{"compound": "Ti2PtAl3", "space_group": "P6_3/mmc", "system": "neutral Al-on-Pt antisite (Al(Pt)), 36-atom host supercell", "method": "r2SCAN meta-GGA", "electronic DOS in a window of about ±0.4 eV centered on the Fermi energy [states/eV per atom]": 0.561, "near-E_F spin polarization [%]": -20.77, "maximum local spin moment [μB]": 0.886}
{"compound": "Au4GeBi2", "space_group": "P2_1/m", "system": "neutral Ge self-interstitial (Ge(i)), pure-element reservoirs, 28-atom supercell", "method": "SevenNet-l3i5 (machine-learned potential)", "E_form [eV]": 0.43}
{"compound": "AuCuF6", "space_group": "R-3", "system": "(11-20) surface plane, 10.6-Å-thick slab", "method": "rVV10", "ionization potential [eV]": 8.65}
{"compound": "Pd2CuAs", "space_group": "Fm-3m", "system": "Li on the Cu site (Li(Cu)), 1-in-8 replacement", "method": "r2SCAN meta-GGA", "lattice parameter along the a axis [Å]": 6.125, "⟨d⟩ from the doped site to its 8 NNs [Å]": 2.681, "ΔV_atom/V_atom [%]": -0.050}
{"compound": "Co2PtNi", "space_group": "I4/mmm", "system": "(100) surface plane, 7.2-Å-thick slab", "method": "HSE06 hybrid DFT", "calculated band gap E_g [eV]": 0.00}
{"compound": "NbRhSb", "space_group": "F-43m", "system": "(110) surface plane, 6.5-Å-thick slab", "method": "HSE06 hybrid DFT", "magnetization M [μB/atom]": 0.11}
{"compound": "Ge2ZnO2BrCl", "space_group": "P-1", "method": "rev-vdW-DF2", "energy of mixing ΔE_mix (reference states: Ge2ZnO2Cl2 and Ge2ZnO2Br2, both in space group C2/m) [meV per atom]": 1.353}
{"compound": "V4GeSiN2", "space_group": "P-6m2", "method": "PBEsol+DMFT", "largest persistent d-electron local moment in the paramagnet [μB]": 0.290, "maximum equal-time d-shell moment [μB]": 1.844}